Calculated properties

## clean m-HfO2(001), surface Hf atom (bonded to 4 O, and to O of the adsorbate; 0.8 Å below the adsorbate-free surface's top heavy atom) beside intact adsorbed acetic acid, adsorbed at a surface density of 0.95 × 10¹⁴ per cm²
r2SCAN ΔSCF on r2SCAN+rVV10 geometries results
remark: its lab check passed, but had no case like this; the surface is metastable, as it has a lower form; at best metastable, as a reacted form is lower; a bond of the surface opens; less sure for a transition metal in a compound
ΔBE(Hf 4f7/2) vs. the substrate peak: -0.18 eV
initial-state contribution to the Hf 4f7/2 core-level shift relative to the substrate peak: -0.46 eV
Hf 4f7/2 core-level shift from the substrate line (final-state part only): 0.28 eV